formula; space group; system; functional; remark; result
WReTe4; -; sheet; r2SCAN; -; DOS near EF (about ±0.2 eV) 0.306 states/eV per atom
Ga2NiRu; P4/mmm; at p = 6 GPa; r2SCAN; -; "DOS near EF (about ±0.2 eV) 0.329 states/eV per atom; mean Fermi speed 5.840 10⁵ m/s"
NbMo2CN2; Pm; -3.6% (001) biaxial strain, out-of-plane dimension fixed; PBEsol; -; "DOS near EF (about ±0.2 eV) 0.376 states/eV per atom; strain energy per atom 69.56 meV/atom; mean in-plane normal stress in the tension-positive convention -30.11 GPa"
TiNb2TaC4; P2/m; +2.4% uniaxial strain along [010]; r2SCAN+rVV10; -; "DOS near EF (about ±0.2 eV) 0.338 states/eV per atom; strain energy per atom 9.726 meV/atom; longitudinal stress in uniaxial tension (+) or compression (−) 11.52 GPa"
EuSe; Fm-3m; -; r2SCAN; doubtful; "DOS near EF (about ±0.2 eV) 0.559 states/eV per atom; spin polarization P close to the Fermi level 83.53 %"
In2AlAs3; P-3m1; -; LDA; -; DOS near EF (about ±0.2 eV) 0.514 states/eV per atom
MgSiN2; P-6m2; same cell size and shape as MgGeN2; PBE+D3(BJ); doubtful; DOS near EF (about ±0.2 eV) 0.053 states/eV per atom
CuNi2; I4/mmm; -; RPBE; -; "DOS near EF (about ±0.2 eV) 1.433 states/eV per atom; mean Fermi speed 2.208 10⁵ m/s; spin polarization P close to the Fermi level -72.48 %; largest local magnetic moment (spin contribution) 0.499 Bohr magnetons"